According to DFT-r2SCAN, the (111) facet of Rh2GeAs in #31 has a surface energy σ of 1.6 J/m². At the r2SCAN+rVV10 level, the (010) facet of CsPrMgTe3 in #63 (against: GaAs) (remark: 4f levels left out) shows an ionization potential (semilocal DFT) of 3.43 eV and a semilocal electron affinity χ = E_vac − E_C of 1.54 eV.